Computed values

With r²SCAN+rVV10, we obtain for CoNiGa2 [Fm-3m] a spectral bandwidth of optical hyperbolicity of 0.00 eV, a chroma in the L*a*b* color space of 2, a lightness index L* of 73, a CIELAB red–green component of 0.00, a b* of -2 and a smallest principal plasma frequency ħω_p of 6.49 eV.

With Boltzmann equation in PET-OMat, on a structure that the potential relaxed and DFT didn't, we obtain for UVB2O6 [R-3] (temperature: 300, grain: 50) a κ_C/(κ_P + κ_C) at room temperature (phonon BTE, ML potential) of 2.99 %, a relative contribution of four-phonon processes to the scattering of heat-carrying modes at room temperature, from the Boltzmann transport equation with a machine-learned potential of 6.8 %, a MFP below which phonons contribute 50% of κ_lat at room temperature (ML potential, BTE) of 79.8 nm, a MLIP lattice thermal conductivity in the a direction at room temperature from the phonon BTE of 8.91 W/m-K, a BTE-calculated LTC along the b axis at room temperature using a machine-learning force field (MLFF) of 8.91 W/m-K and a κ_ph ∥ c (300 K, BTE, ML potential) of 8.59 W/m-K.